{"formula": "bond scission of adsorbed CH3CH2I that gives C2H5* and I* on molybdenum (110)", "xc": "harmonic transition-state theory on RPBE//rev-vdW-DF2", "decadic logarithm of the forward rate coefficient in s⁻¹ at 200 °C": 10.1, "decadic logarithm of the forward rate coefficient in s⁻¹ at 300 °C": 10.7, "decadic logarithm of the forward rate coefficient in s⁻¹ at 400 °C": 11.0, "base-10 logarithm of the per-site reverse rate constant in s⁻¹ at 300 °C and unit coverages": -3.5, "log₁₀ of the surface reaction probability per collision from the gas phase at 300 °C": -0.9}
{"formula": "reaction Ru(acac)3* + O* → Ru(CH3C(O)CHC(CH2)O)(acac)2* + OH* on Ru(0001) precovered with 5.0 O per nm²", "case": "1.59 nm² cell, acac: acetylacetonate", "xc": "harmonic transition-state theory on r2SCAN+rVV10//rev-vdW-DF2", "remark": "the same calculation in rev-vdW-DF2 missed its lab check on clean surfaces' barriers; may be too fast, as any rise to the separated fragments isn't counted", "base-10 logarithm of the per-site forward rate constant in s⁻¹ at 200 °C and unit coverages": -1.0, "base-10 logarithm of the per-site forward rate constant in s⁻¹ at 300 °C and unit coverages": 1.4, "base-10 logarithm of the per-site forward rate constant in s⁻¹ at 400 °C and unit coverages": 3.1}
{"formula": "CH2CO(ads) → CH2(ads) + CO(ads) on Rh(111)", "xc": "harmonic transition-state theory on RPBE//rev-vdW-DF2", "decadic logarithm of the forward rate coefficient in s⁻¹ at 200 °C": 10.4, "decadic logarithm of the forward rate coefficient in s⁻¹ at 300 °C": 11.1, "decadic logarithm of the forward rate coefficient in s⁻¹ at 400 °C": 11.5, "base-10 logarithm of the per-site reverse rate constant in s⁻¹ at 300 °C and unit coverages": 2.3, "log₁₀ of the surface reaction probability per collision from the gas phase at 300 °C": -0.4}